DFT results

BiS2 (space group C2/m) was studied in r²SCAN+D4, where its volume equals 24.2 Å³ per atom.
Within r²SCAN+U, VAcO4 (space group P21/c) is found to have a magnetic moment of 0.00 μB per atom.
Within r²SCAN, the sulfur interstitial in Ti2HfN4 (space group Cmcm) (remark: with the framework broken) is found to have a binding energy of one added S atom of -3.54 eV.
The (001) surface of AgIn3As2S2 (space group P-4m2) was studied in r²SCAN+rVV10, where its surface energy equals 0.37 J/m².
Y5Ge3C (space group P63/mcm) was studied in r²SCAN, where its density equals 5.52 g/cm³, its energy above competing phases equals 34 meV/atom, its cohesive energy equals 5.29 eV/atom and its states at Fermi level equals 0.70 per eV per atom.
Zn3Pd2Sr (space group P6/mmm) was studied in r²SCAN, where its volume equals 18.3 Å³ per atom.
Within r²SCAN+rVV10, C2N2Se(011) surface (space group Cmce) is found to have a surface energy of 0.12 J/m².
GaZnAg2F7 (space group Imma) was studied in DD-RSH-CAM with spin-orbit coupling, where its calculated excess of the least direct gap over the band gap by DD-RSH-CAM equals 0.03 eV.